Computed values

monoclinic Li3AgH4Se4 (P2)
functional: HSE06
average Ag-site bond length (14 nearest neighbors): 3.147 Å

monoclinic Ta5Ag (C2/m)
functional: r²SCAN
average Ag-site bond length (14 nearest neighbors): 3.060 Å